A He_i center in c-boron nitride (in the lowest form on its migration path) was studied in r2SCAN (remark: not checked against measurements), where its isotropic elastic dipole in charge state 0 (positive for lattice expansion) equals 9.9 eV. Within HSE06, an As_Ga center in zinc-blende gallium monophosphide (in its lowest form at each charge) (remark: the same atoms are lower as another defect; not checked against measurements) is found to have a diagonal component of the isotropic elastic dipole tensor, P11 = P22 = P33 (charge state +2, EF at VBM, positive for lattice expansion) of 2.3 eV. A Sn_In center in zinc-blende indium monophosphide (in its lowest form at each charge) was studied in HSE06, where its diagonal component of the isotropic elastic dipole tensor, P11 = P22 = P33 (charge state +1, EF at VBM, positive for lattice expansion) equals 0.6 eV.